- MnZnF4 (Pnc2, no. 30): PBEsol+U (remark: not the ground state) net magnetic moment 0.83 μB/atom
- Pd6CoAl2 (Fmmm, no. 69): DFT-PBEsol net magnetic moment 0.24 μB/atom
- ordered Hf0.5Ti0.5IrCoGa (P-4m2, no. 115): DFT-PBEsol net magnetic moment 0.25 μB/atom
- Cu3Co4Ni5 (Pmm2): DFT (LDA) net magnetic moment 0.77 μB/atom
- Eu2GeN2O2 (P-3m1, no. 164): PBEsol+SOC net magnetic moment 1.70 μB/atom
- CrHfPt6 (P4/mmm, no. 123): LDA (VWN) net magnetic moment 0.35 μB/atom
- Rb2VBr2I4 (I4/mmm, no. 139): PBEsol+SOC net magnetic moment 0.12 μB/atom
- MnPtS4 (C2/m, no. 12): PBEsol+SOC net magnetic moment 0.50 μB/atom